We ran DFT-r2SCAN on an In vacancy near the interface of HfO2 on In-terminated InAs(001) (0.2 Å into the InAs from interface 2, the lower cation-terminated (001) face of InAs against HfO2, at a site bonded to 2 As + 3 O) (remark: one site in one model; one charge is only metastable; includes a wider rearrangement of the stack; the defect moves or rebonds away from this site; not converged with the cell's size; the same calculation in HSE06 missed its lab check) and found that its energy of the +1/-1 transition level relative to the valence-band edge of InAs is 0.14 eV and its energy of the -2/-3 transition level relative to the valence-band edge of InAs is 0.49 eV.